DFT results

formula	space group	system	method	ionization potential [eV]
rhombohedral lithium indium oxide (LiInO<sub>2</sub>)	R-3m	(11-20) slab, 7.9 Å film	r²SCAN	5.54
boron nitride (BN)	-	sheet	GGA-PBE	5.81